the relaxation of a second structure type (r2SCAN+rVV10) gives HgGeTe2 (space group R-3m, No. 166) a calculated functional's gap in the chalcopyrite form of 0.15 eV.